Crystal & Case & Theory & Remark & Result \\
\hline
w-AlN & Ge$_{\mathrm{Al}}$-Ge$_{\mathrm{Al}}$ associate, charge -1, spin 1/2, about Cs symmetry, nucleus: Al with 4 N at 1.87 to 1.89 Å, 3.24 Å from the atom with the most spin, mean of 2 alike & DD-PBE0 on HSE06 geometries & this charge is never the stable one & quadrupole coupling eQVzz/h of ²⁷Al 1.68 MHz; net spin on the atom (in its Voronoi cell) 0.012 electrons \\
alpha-Al$_2$O$_3$ & Hf$_{\mathrm{Al}}$-N$_{\mathrm{O}}$ associate, charge +1, spin 1/2, about C1 symmetry, nucleus: Al with 5 O at 1.86 to 2.00 Å and 1 N at 1.91 Å, 1.91 Å from the atom with the most spin & HSE06 hybrid DFT & - & quadrupole coupling eQVzz/h of ²⁷Al -5.05 MHz; field-gradient asymmetry η 0.39; net spin on the atom (in its Voronoi cell) 0.001 electrons; net s spin on the atom (in its PAW sphere) -0.002 electrons; net p spin on the atom (in its PAW sphere) -0.003 electrons; net d spin on the atom (in its PAW sphere) 0.001 electrons \\